Simulation summary

calcium selenogallate (CaGa2Se4) (Fddd, no. 70), gallium vacancy, 32h position, fractional coordinates 0.08, 0.3, 0.25 by r²SCAN with HSE06 band edges (remark: further charges may be stable) => unpaired electrons (charge +2) 1, unpaired electrons (charge +1) 0.00, unpaired electrons (charge -1) 0.00, unpaired electrons (charge -2) 1, unpaired electrons (charge -3) 0.00
Bi4Au3Y3 (I-43d, no. 220), iron at the yttrium position by r²SCAN+rVV10 with HSE06 band edges => unpaired electrons (charge 0) 5, unpaired electrons (charge -1) 4, unpaired electrons (charge -2) 3
arsenopyrite-type RuSbTe, oxygen at the tellurium position by r²SCAN with HSE06 band edges (remark: further charges may be stable) => unpaired electrons (charge +2) 0.00, unpaired electrons (charge +1) 1, unpaired electrons (charge 0) 0.00, unpaired electrons (charge -2) 0.00
SrMg2N2 (P-3m1), Mg vacancy by r²SCAN with HSE06 band edges => unpaired electrons (charge -1) 1, unpaired electrons (charge -2) 0.00
Na4HgP2 (R-3m), interstitial P by r²SCAN+rVV10 with HSE06 band edges => unpaired electrons (charge +1) 0.00, unpaired electrons (charge 0) 1, unpaired electrons (charge -1) 0.00
Mg3ZnS4 (P-43m), Mg vacancy by r²SCAN with HSE06 band edges (remark: further charges may be stable) => unpaired electrons (charge +3) 1, unpaired electrons (charge +2) 0.00, unpaired electrons (charge 0) 0.00, unpaired electrons (charge -1) 1, unpaired electrons (charge -2) 0.00
Cd2OSe (I-42d, no. 122), oxygen interstitial by r²SCAN with HSE06 band edges => unpaired electrons (charge +2) 0.00, unpaired electrons (charge +1) 1, unpaired electrons (charge 0) 0.00
Ag4P2S7 (C2/c), N on S's site, site 4e at 0 -0.0 0.25 by r²SCAN with HSE06 band edges => unpaired electrons (charge 0) 1, unpaired electrons (charge -1) 0.00